DFT results

C2H12BI3N2 in P21/m by r²SCAN+rVV10 => bulk over shear modulus 2.52, longitudinal sound speed 2.44 km/s, transverse sound speed 1.24 km/s, mean sound speed 1.39 km/s, Debye temperature 175 K, minimum lattice thermal conductivity 0.49 W/(m K)
Ti3Pt4In in Pmma by r2SCAN => theoretical band gap with spin-orbit coupling 0.00 eV
GdRu2P2 in I4/mmm by r2SCAN => mean Bader basin volume (Gd) 16.1 Å³, mean Bader basin volume (Ru) 15.9 Å³, mean Bader basin volume (P) 15.4 Å³
CuAuCl4 in C2/c by r²SCAN+rVV10 => volume 25 Å³/atom
Ca3Sn in P6_3/mmc by r2SCAN => shear modulus 22.8 GPa, Young's modulus 55.4 GPa, Poisson ratio 0.21, density 3.18 g/cm³, hydrostatic bulk modulus 32.2 GPa, universal anisotropy index 0.08
Hf2Co17 in R-3m by r2SCAN => site moments (Hf) -0.40 μB
Ba5BiP2 in I4/mcm by r²SCAN+rVV10 => electrons outside the atoms per formula unit 0.17
Sc3Rh4Ga in R-3m by r2SCAN => interband ε2 (3 eV) 9.1, interband ε2 (5 eV) 16
LaIr3P2 in C2/m by r2SCAN => plasma frequency 2.11 eV, rms Fermi velocity 3.59 ×10⁵ m/s, resistivity times mean free path 41.8 ×10⁻¹⁶ Ω m², lowest plasma frequency 1.50 eV, highest plasma frequency 2.56 eV, resistivity times mean free path along best axis 27.4 ×10⁻¹⁶ Ω m²
Li2CaCdSb2 in Pmc2_1 by HSE06 => theoretical band gap 0.9 eV
CoPt in C2/m by r2SCAN => elastic constant (C11) 363 GPa, elastic constant (C12) 139 GPa, elastic constant (C13) 159 GPa, elastic constant (C22) 411 GPa, elastic constant (C23) 136 GPa, elastic constant (C33) 328 GPa
Mg4MnPt5 in P4/mmm by r2SCAN => electrons per atom (filled shells, Mn 3d) 5.5, band centre from the Fermi level (filled shells, Mn 3d) -3.18 eV, electrons per atom (filled shells, Pt 5d) 9.3, band centre from the Fermi level (filled shells, Pt 5d) -3.29 eV